Relaxed structures from a DFT study of a Si vacancy near the interface of Si3N4 on Si(001)

They can include metastable forms and reference structures, such as a clean host or a free molecule. Learned potentials proposed many of the starting structures, and made any amorphous part.

A periodic cell (H36N144Si325, charge -1, net moment 1 μB), relaxed in HSE06:
505
Lattice="11.5491 11.5491 0 -11.5491 11.5491 0 0.5542 0.4135 28.1478" pbc="T T T"
Si -4.996 8.936 0.033
Si 6.556 8.936 0.035
N -4.679 15.076 0.044
N 6.866 15.079 0.047
N -0.135 5.002 0.113
N -5.01 10.624 0.123
N 6.543 10.624 0.124
N -0.137 16.551 0.112
H 0.1 5.973 0.273
H 0.098 17.522 0.271
N -7.502 15.49 0.47
N 4.041 15.493 0.472
N -7.4 11.761 0.573
N 4.15 11.763 0.576
Si -1.847 11.995 0.812
Si 9.705 11.993 0.812
Si -1.624 4.544 0.985
Si -1.837 8.469 0.966
Si -1.624 16.091 0.984
Si -1.834 20.014 0.967
Si 2.493 3.461 1.151
Si -9.006 11.515 1.243
Si 2.542 11.517 1.243
Si 2.487 15.011 1.153
Si -5.903 15.346 1.224
Si 5.64 15.35 1.226
Si 2.821 7.719 1.37
Si -5.916 11.4 1.418
Si 5.637 11.403 1.416
Si 2.817 19.265 1.37
Si -6.337 7.825 1.567
Si 5.217 7.827 1.571
Si -1.59 2.357 2.229
Si -1.59 13.907 2.232
Si 2.13 5.654 2.369
Si -1.779 6.382 2.379
Si 2.127 17.203 2.376
Si -1.776 17.926 2.383
Si -5.667 5.801 2.535
Si -1.924 10.196 2.495
Si 9.632 10.191 2.497
Si -5.66 17.349 2.53
Si -9.385 9.635 2.603
Si 2.163 9.639 2.6
Si -5.562 13.455 2.586
Si 5.981 13.459 2.588
Si -9.279 13.351 2.713
Si 2.264 13.353 2.715
Si 5.716 9.675 2.948
Si -5.844 9.668 2.951
Si 0.181 6.05 3.716
Si -3.52 13.699 3.744
Si 8.027 13.701 3.737
Si 0.18 17.591 3.726
Si 0.2 2.14 3.797
Si -3.673 6.047 3.79
Si 0.093 9.882 3.786
Si 0.197 13.692 3.805
Si -3.669 17.586 3.792
Si 0.096 21.416 3.791
Si 3.971 5.761 3.912
Si 3.965 17.314 3.923
Si -3.732 9.843 3.972
Si 7.825 9.836 3.973
Si -7.404 13.465 4.074
Si 4.136 13.473 4.077
Si 3.841 9.732 4.245
Si -7.718 9.716 4.257
Si -3.627 4.07 5.132
Si 0.176 4.1 5.122
Si -3.621 15.614 5.143
Si 0.171 15.646 5.142
Si 0.16 0.215 5.208
Si 0.156 7.925 5.159
Si 0.153 11.771 5.22
Si 7.888 11.81 5.242
Si 0.163 19.458 5.175
Si 3.948 7.694 5.343
Si -3.704 7.882 5.265
Si 7.856 7.87 5.267
Si -3.659 11.811 5.253
Si -7.497 15.462 5.325
Si 4.032 15.467 5.335
Si 3.934 19.232 5.377
Si -7.543 11.659 5.52
Si 3.99 11.67 5.523
Si -1.727 4.05 6.531
Si 2.059 4.021 6.574
Si -5.617 7.844 6.643
Si 5.934 7.82 6.625
Si -1.749 7.862 6.58
Si 2.01 7.853 6.63
Si -1.748 11.727 6.636
Si 9.804 11.718 6.617
Si -5.525 15.561 6.593
Si -1.729 15.587 6.556
Si 2.044 15.564 6.607
Si 6.013 15.574 6.58
Si -1.741 19.384 6.592
Si -9.542 11.735 6.705
Si -5.537 11.728 6.718
Si 6.005 11.728 6.703
Si 1.995 11.753 6.723
Si 1.993 19.352 6.68
Si -1.745 2.142 7.932
Si 2.032 2.141 7.998
Si -5.599 5.923 7.985
Si -1.749 5.942 7.95
Si 2.041 5.93 7.961
Si 5.971 9.745 7.989
Si -5.55 9.765 8.032
Si -1.746 9.769 7.991
Si 2.048 9.769 8.009
Si -5.559 13.682 8.026
Si -1.751 13.689 7.972
Si 2.004 13.696 8.043
Si 5.966 13.69 8
Si -5.577 17.46 7.994
Si -1.747 17.47 7.989
Si -1.743 21.306 7.972
Si 2.066 21.302 8.003
Si 1.988 17.427 8.056
Si -3.674 5.95 9.331
Si 0.154 5.921 9.344
Si 3.992 5.961 9.285
Si -7.525 9.772 9.33
Si 4.017 9.769 9.313
Si -7.549 13.698 9.307
Si 3.996 13.698 9.316
Si 7.901 13.696 9.332
Si 3.986 17.49 9.315
Si 0.13 2.132 9.361
Si 7.883 9.731 9.357
Si -3.634 9.79 9.423
Si 0.152 9.755 9.404
Si -3.64 13.688 9.394
Si 0.104 13.665 9.433
Si -3.662 17.469 9.368
Si 0.164 21.264 9.377
Si 0.08 17.361 9.486
Si -7.508 11.736 10.616
Si 4.023 11.724 10.605
Si 7.897 11.728 10.617
Si 11.722 11.705 10.642
Si 0.142 4.049 10.747
Si -3.695 4.065 10.73
Si 3.952 4.079 10.672
Si 4.011 7.844 10.706
Si 0.121 11.711 10.73
Si 3.947 15.607 10.71
Si 4.01 19.389 10.718
Si -3.671 7.825 10.757
Si 0.176 7.803 10.755
Si 7.868 7.813 10.76
Si -3.536 11.773 10.758
Si -3.687 15.598 10.807
Si 0.161 19.329 10.779
Si -0.017 15.457 10.98
Si -5.564 11.803 11.938
Si 5.955 11.773 11.929
Si -9.431 11.746 11.965
Si 2.118 11.748 11.963
Si 9.804 11.655 11.981
Si -5.7 15.657 12.03
Si -1.771 4.064 12.099
Si 2.084 4.078 12.098
Si -5.629 7.838 12.11
Si -1.746 7.784 12.118
Si 2.117 7.827 12.127
Si 5.911 7.832 12.109
Si 2.057 15.582 12.141
Si 5.882 15.634 12.055
Si -1.766 19.299 12.135
Si 2.112 19.36 12.138
Si -1.656 11.871 12.275
Si -2.003 15.361 12.49
Si -1.724 9.774 13.338
Si -5.551 9.888 13.275
Si 2.077 9.85 13.335
Si 5.981 9.873 13.282
Si 9.82 13.599 13.273
Si -9.373 13.652 13.35
Si -5.599 13.723 13.313
Si 5.885 13.675 13.321
Si 2.08 21.394 13.334
Si 9.797 9.738 13.369
Si 2.127 13.613 13.396
Si -1.748 5.915 13.593
Si 2.134 5.929 13.603
Si 5.873 5.922 13.568
Si -1.79 17.442 13.643
Si 2.117 17.46 13.614
Si 5.875 17.468 13.565
Si -3.4 13.837 14.145
Si 0.004 13.482 14.343
Si 7.863 13.579 14.532
Si 0.204 2.018 14.591
Si -7.488 10.024 14.558
Si 4.051 10.02 14.57
Si -3.651 9.794 14.659
Si 0.164 9.763 14.722
Si 7.863 9.752 14.687
Si 0.166 21.314 14.72
Si 4.028 13.733 14.798
Si -7.476 13.759 14.78
Si -3.735 5.859 14.914
Si 0.21 5.919 14.986
Si -3.763 17.436 14.962
Si 0.193 17.431 15.002
Si 4.019 5.932 15.112
Si 4.017 17.471 15.112
Si -3.584 11.926 15.68
Si 7.852 11.733 15.929
Si 0.108 11.762 15.945
Si -7.429 8.226 15.965
Si 4.118 8.225 15.976
Si 11.662 11.721 16.017
Si 0.162 15.226 15.977
Si -3.654 15.285 15.991
Si 0.181 3.786 16.093
Si -3.763 7.897 16.116
Si -7.512 11.842 16.099
Si 4.023 11.824 16.127
Si 7.871 15.301 16.078
Si 7.76 7.902 16.169
Si 0.294 7.969 16.247
Si 0.291 19.506 16.244
Si -7.539 15.367 16.559
Si 3.997 15.355 16.563
H -1.918 9.812 17.117
H 9.639 9.816 17.125
Si -5.431 11.787 17.247
Si -1.843 12.247 17.217
Si -1.739 14.706 17.238
Si -1.743 3.154 17.276
Si -1.801 8.32 17.292
Si 9.701 12.233 17.272
Si -1.8 19.873 17.303
Si -5.615 8.573 17.414
Si 2.349 8.683 17.386
Si 6.03 11.711 17.391
Si -9.531 11.794 17.392
Si 1.986 11.792 17.363
Si 2.357 20.236 17.383
Si 5.899 8.551 17.474
Si -5.348 14.777 17.592
Si 6.173 14.774 17.641
Si 1.827 3.313 17.724
Si 1.798 14.844 17.682
N -5.302 10.211 17.995
N 6.075 10.15 18.191
N -9.422 10.253 18.25
N 2.1 10.252 18.234
N -5.222 13.122 18.401
N 1.647 1.646 18.471
N 2.778 7.443 18.545
N 6.283 13.112 18.454
N 1.632 13.187 18.451
N 2.782 18.99 18.533
N 5.656 7.394 18.748
H -4.562 10.176 18.704
H 6.385 6.691 18.807
N -5.905 7.501 18.761
N -1.724 15.544 18.839
N -1.729 3.994 18.868
N 1.35 4.525 18.935
H 0.041 7.193 18.885
H 6.824 10.11 18.89
N -4.874 15.891 18.903
N 6.665 15.884 18.939
N 1.347 16.066 18.905
H 0.046 18.748 18.871
H -5.089 6.972 19.046
Si -1.61 11.154 19.343
N 4.029 5.107 19.42
Si 4.182 6.841 19.405
N -0.406 9.888 19.416
Si 9.952 11.156 19.386
N 4.042 16.672 19.419
Si 4.19 18.411 19.4
N -0.397 21.44 19.429
Si 1.363 7.34 19.528
Si 1.367 18.888 19.516
Si -1.711 8.715 19.6
Si -3.301 15.619 19.637
Si -1.708 20.268 19.61
Si -3.309 4.068 19.662
Si -0.204 15.792 19.73
Si -0.204 4.246 19.752
Si 1.253 10.154 19.771
Si 1.263 21.702 19.779
Si 0.805 1.369 20.034
Si 0.795 12.916 20.012
N -2.779 10.078 20.097
N 8.778 10.082 20.119
Si -6.158 15.854 20.149
N -0.866 12.421 20.163
N 10.696 12.419 20.208
Si -5.117 13.247 20.172
Si 6.425 13.255 20.21
Si 5.388 15.865 20.177
Si 2.486 16.448 20.227
Si 2.485 4.901 20.251
H -1.484 13.204 20.338
H 10.078 13.2 20.393
N 1.64 8.738 20.541
N 1.645 20.281 20.536
N -3.713 14.18 20.584
N 7.838 14.177 20.61
N 0.518 14.471 20.634
N 0.521 2.925 20.65
N -6.43 14.257 20.662
N 5.119 14.271 20.701
N 1.751 6.336 20.807
N -9.935 11.538 20.795
N 1.602 11.54 20.788
N 1.749 17.879 20.791
H -7.545 10.232 20.887
H 4.011 10.25 20.876
N -2.236 7.769 20.98
H -5.381 8.74 20.975
H 6.155 8.694 21.02
N -2.234 19.317 20.983
N -3.141 5.054 21.077
N -3.14 16.601 21.058
N 4.159 7.17 21.181
N -0.589 16.608 21.247
N 4.158 18.722 21.18
N -0.588 5.062 21.264
Si 2.582 7.724 21.522
N -5.539 12.128 21.48
N 6.003 12.129 21.502
Si 2.577 19.264 21.517
H -5.015 5.797 21.611
Si -3.174 9.233 21.582
Si 8.371 9.226 21.592
N -5.756 16.649 21.633
H -5.008 17.327 21.582
Si -1.94 6.155 21.678
N -4.901 9.248 21.714
N 6.644 9.245 21.722
N 5.791 16.663 21.657
Si -1.94 17.699 21.668
N 3.105 4.377 21.798
N 3.099 15.929 21.788
N -7.538 10.413 21.889
N 4.003 10.411 21.883
Si -0.288 3.484 22.035
Si -0.29 15.03 22.018
Si -3.23 15.14 21.964
Si 8.32 15.143 21.984
Si -6.644 13.354 22.129
Si 4.299 5.698 22.193
Si -8.879 11.485 22.22
Si 2.66 11.484 22.213
Si 4.896 13.354 22.151
Si 4.288 17.251 22.197
Si -5.825 10.594 22.277
Si 5.716 10.59 22.284
N -8.359 13.134 22.344
N 3.182 13.132 22.349
N -1.752 2.771 22.371
N -1.754 14.314 22.354
H 0.054 8.729 22.464
H 0.053 20.288 22.471
Si 2.518 3.112 22.82
H -0.522 11.566 22.808
H 11.024 11.576 22.81
Si 2.513 14.665 22.813
N -0.235 7.953 23.045
N -0.235 19.507 23.046
N 2.414 8.082 23.109
N 2.412 19.63 23.104
N 0.835 3.047 23.21
N -2.567 9.547 23.219
N 8.98 9.544 23.227
N 0.83 14.601 23.199
N -2.264 6.423 23.412
N -2.261 17.968 23.404
N -3.535 15.359 23.678
N 8.013 15.358 23.695
Si -1.726 8.088 23.818
N -9.449 10.851 23.793
N 2.097 10.85 23.791
N -0.655 11.53 23.816
N 10.894 11.531 23.818
N -6.099 13.578 23.802
N 5.445 13.577 23.817
Si -1.726 19.633 23.819
N 4.234 5.936 23.903
Si 1.114 7.429 23.933
N -3.316 12.496 23.863
N 8.232 12.495 23.869
Si -2.428 13.964 23.881
Si 9.121 13.963 23.895
N 4.224 17.489 23.907
Si 1.113 18.98 23.933
N -5.479 10.823 23.993
N 6.065 10.822 23.999
N 1.376 5.79 24.104
N 1.371 17.34 24.101
H 4.429 7.932 24.238
Si -2.316 11.081 24.181
Si 9.234 11.079 24.185
H 4.432 19.482 24.23
Si 2.667 9.261 24.301
Si 2.669 20.808 24.297
N 3.089 3.52 24.366
Si -4.952 12.43 24.441
Si 6.594 12.429 24.447
N 3.084 15.071 24.361
Si -3.15 5.324 24.474
H 0.62 5.277 24.546
H 0.612 16.827 24.537
Si -3.149 16.87 24.465
Si 2.844 5.194 24.742
N -7.248 8.833 24.679
N 4.298 8.833 24.685
Si 2.837 16.744 24.743
Si 0.454 2.752 24.835
Si 0.805 11.548 24.77
Si 0.454 14.303 24.826
Si 0.805 23.096 24.771
N -4.505 6.284 24.89
N -4.5 17.834 24.886
Si 5.499 5.63 25.013
N -1.254 14.076 25.046
Si 5.492 17.182 25.015
N -1.254 2.526 25.059
Si -7.077 14.331 25.059
Si 4.464 14.334 25.064
N 1.403 8.449 25.314
Si -5.985 9.772 25.275
Si 5.562 9.771 25.281
N 1.406 19.998 25.313
N 1.302 1.489 25.534
N -1.45 8.405 25.543
N 1.3 13.041 25.53
N -1.449 19.951 25.545
N -6.312 15.678 25.784
N 5.23 15.682 25.787
N 0.408 4.086 25.907
N -2.745 10.831 25.855
N 8.806 10.83 25.858
N 0.406 15.634 25.903
N -2.43 4.884 26.011
N -2.432 16.429 26.004
N 0.345 10.724 26.145
N 0.346 22.271 26.145
Si -1.234 3.725 26.248
N -4.971 12.548 26.186
N 6.578 12.548 26.191
Si -1.236 15.27 26.24
Si 0.113 20.596 26.25
N -4.566 8.83 26.28
N 6.984 8.83 26.282
Si 0.111 9.049 26.25
N -7.617 13.268 26.309
N 3.928 13.27 26.313
Si -4.779 7.064 26.442
Si 6.774 7.063 26.439
Si -2.731 9.221 26.352
Si 8.82 9.219 26.354
N 2.824 5.325 26.486
N -6.791 10.57 26.517
N 4.757 10.57 26.522
N 2.818 16.876 26.486
N 5.199 6.505 26.559
N 5.193 18.058 26.562
Si -9.233 13.26 26.943
Si 2.311 13.262 26.943
H -7.509 10.028 26.974
H 4.038 10.03 26.981
Si -3.553 11.926 27.037
Si 7.998 11.926 27.039
Si -6.507 12.171 27.001
Si 5.04 12.173 27.003
Si 4.45 5.049 27.068
Si 4.443 16.602 27.07
Si 1.43 4.564 27.166
Si 1.425 16.113 27.164
H -1.297 3.237 27.627
H -1.301 14.782 27.619
Si -2.964 5.078 27.681
N -3.761 6.577 27.692
Si -2.961 16.624 27.676
N -3.757 18.124 27.689
Si 0.442 11.078 27.825
Si 0.444 22.625 27.825
N 2.077 3.175 27.942
N -2.522 12.858 27.913
N 9.028 12.858 27.915
N 2.072 14.725 27.943
N 0.042 9.256 28.017
N -9.517 11.882 28.002
N 2.031 11.884 28.001
N 0.045 20.803 28.017
H -3.167 7.309 28.067
H 2.994 8.311 28.087
N -2.712 8.993 28.06
N 8.839 8.991 28.062
H -3.786 14.522 28.14
H 7.757 14.526 28.143
H -3.164 18.855 28.068
H 2.987 19.859 28.089
